Calculated properties

Mn6FeCo (space group P4/mmm), copper replacing cobalt (Cu_{Co}), sublattice concentration 1/4; DFT (PBEsol) (remark: doubtful); lattice constant a 4.930 Å; lattice constant c 3.458 Å; mean distance from the doped site to its 12 nearest neighbours 2.485 Å; change in volume per atom 0.507 %
2H-tungsten ditelluride, nickel replacing tungsten (Ni_{W}), sublattice concentration 1/8; r2SCAN+rVV10; lattice constant a 3.526 Å; lattice constant c 14.37 Å; mean distance from the doped site to its 6 nearest neighbours 2.668 Å; change in volume per atom 0.775 %
LiCu2TaSe4 (space group P-42m); DFT (r2SCAN); lattice constant a 5.660 Å; lattice constant c 6.254 Å
MgFe2 (space group Fd-3m), lead replacing magnesium (Pb_{Mg}), sublattice concentration 1/8; DFT (PBEsol); lattice constant a 6.816 Å; mean distance from the doped site to its 16 nearest neighbours 2.882 Å; change in volume per atom 2.599 %
ordered ZnS0.5Se0.25Te0.25 (space group P-4m2), phosphorus replacing sulfur (P_{S}), sublattice concentration 1/8; DFT (r2SCAN); lattice constant a 3.958 Å; lattice constant c 11.46 Å; mean distance from the doped site to its 4 nearest neighbours 2.295 Å; change in volume per atom -0.069 %
Zn2TiO4 (space group Imma), Li substituting for Zn (4-fold site), 1 in 8; DFT (r2SCAN); lattice constant a 5.867 Å; lattice constant b 5.930 Å; lattice constant c 8.696 Å; mean distance from the doped site to its 4 nearest neighbours 2.008 Å; change in volume per atom -0.429 %
Zr8Au (space group I4/mmm); DFT (r2SCAN); lattice constant a 9.615 Å; lattice constant c 4.344 Å; density 7.664 g/cm³; mean distance to the nearest neighbour 3.132 Å; shortest distance between two atoms 3.131 Å
Co2AuSe4 (space group I41/amd); DFT (PBEsol); lattice constant a 7.136 Å; lattice constant c 10.08 Å